{"compound": "Fe1 Si2 Zr6", "space_group": "P31m", "method": "GGA-PBEsol", "D(E) averaged from about 0.4 eV below to about 0.4 eV above EF [states/eV per atom]": 1.009}
{"compound": "Ba1 N2 Zr1", "space_group": "P4/nmm", "system": "(100)-oriented surface, 8.3 Å film", "method": "MACE-MPA-0 (machine-learned potential)", "surface formation energy [J/m^2]": 0.89}
{"compound": "Pd5 Se2", "space_group": "P-1", "system": "S incorporated on the Se sublattice, 1 in 8", "method": "optB88-vdW", "D(E) averaged from about 0.4 eV below to about 0.4 eV above EF [states/eV per atom]": 0.643}
{"compound": "GeS2", "space_group": "I-42d", "system": "Te substituting for S, 3.12% Te", "method": "GGA-PBEsol", "computed largest gap near EF [eV]": 1.774, "computed energy gap between occupied and unoccupied states [eV]": 1.774, "experiment": "undoped GeS2 (phase not stated): band gap 3.4 eV"}
{"compound": "Au2 Cu1", "space_group": "I4/mmm", "method": "HSE", "D(E) averaged from about 0.4 eV below to about 0.4 eV above EF [states/eV per atom]": 0.236}
{"compound": "Au1 Ni1 Pd1 Sn2", "space_group": "P3m1", "method": "LDA", "remark": "doubtful: it includes the strain energy of another functional's geometry", "ΔEf [eV per atom]": -0.21}
{"compound": "As1 Ga3 P1 Sb1", "space_group": "P-4m2", "system": "Sn incorporated on the As sublattice, 1 in 4", "method": "r²SCAN", "a-axis length [Å]": 4.068, "cell parameter along the c axis [Å]": 17.60, "mean distance between the dopant and its 4 nearest neighbours [Å]": 2.589, "lattice volume change on a per-atom basis [%]": 2.061}
{"compound": "Al1 Bi1 Nb1 O8 Ta1", "space_group": "P2", "method": "GGA-PBEsol", "electron band mass [m0]": 1.46}